Simulation summary

We ran DFT-PBEsol on PdIn (Pm3̄m) (wavelength: 633, thickness: 10) and found that its average C_abs/V of a small sphere in water (λ = 400–700 nm) is 27.2 μm² per μm³, its average C_abs/V of a small sphere in water (λ = 700–1350 nm) is 5.6 μm² per μm³ and its mean interband contribution to Im ε between 800 and 2500 nm is 2.7.
When Ag₂GaBO₄ (I4̄) is calculated with DFT (r2SCAN), the D_calc is 6.65 g/cm³, the energy relative to competing phases is 77 meV per atom and the atomization energy per atom is 4.74 eV per atom.
When W5Mo (P-3m1) is calculated with r2SCAN+rVV10, the magnetic moment is 0.0 μB per atom.
We ran linear response in PBEsol, with spin-orbit coupling on Hf₂Nb₉Tc (Pmm2) and found that its λ with SOC is 1.16.
When SrWO₄ (Ia3̄d) is calculated with r2SCAN+U, the computed minimum direct band gap is 5.05 eV.
When CdGeO₃ perovskite (Pnma) (temperature: 300, bands: hse06, carriers: electrons, doping: 19) is calculated with perturbation theory (r2SCAN), the clamped-ion permittivity ε∞ used for AMSET transport calculations is 4.6.
When Hf3SiO8 (C2) is calculated with DFT (r2SCAN), the D_calc is 9.05 g/cm³ and the atomization energy per atom is 7.44 eV per atom.
We ran r2SCAN+rVV10 on AgMg2InSe4 (Cm) and found that its bulk modulus B0 is 47 GPa.
We ran hybrid DFT (HSE06) on BaBOF₃ (P2₁/c) and found that its computed bandgap energy is 9.2 eV.
We ran r2SCAN+D4 on SeS (P3₂21) and found that its enthalpy of formation is 0.1 eV per atom.
When CuBe₄AlO₆ (R3̄m) (temperature: 300) is calculated with r2SCAN+U, the c-axis lattice thermal conductivity at room temperature from the Boltzmann transport equation with r2SCAN+U is 42.88 W m⁻¹ K⁻¹.
When AlSiCN (P3m1) (gap: HSE06, wavelength: 193, period: 100, width: 30, height: 150) is calculated with Meep, on r2SCAN+U with the gap of HSE06, the wire-grid ER (193 nm) is 18.1 dB and the transmittance of the wire-grid polarizer at 193 nm is 4 %.